## CdHfN₂ [#156]
DFT (LDA) results
remark: doubtful
average high-frequency dielectric constant: 9.110
long-wavelength index of refraction (isotropic average): 3.018

## BaMg₂Si₂O₇ [#15], +2% uniaxial strain along [100]
AK13 results
average high-frequency dielectric constant: 2.537
long-wavelength index of refraction (isotropic average): 1.593